Computed values

Within rVV10, Na2PtI6 in R-3 (uniaxial strain ε = +1.5% along [11-20]) is found to have a lowest optical phonon at the zone centre (negative if imaginary) of 36.38 cm⁻¹.